- isolated Cu adatom on Cu(111) with 0.25 ML of Ag substituted into the surface layer: r²SCAN+rVV10 (remark: the added element's arrangement is assumed) distance to the closest Cu atom at the energetically most favorable site 2.36 Å, zad − z_top(clean) at the lowest-energy site 1.39 Å, Bader charge in the ground-state adsorption site 0.04 e, absolute Hirshfeld spin moment of the adatom at its most stable site 0.00 μ_B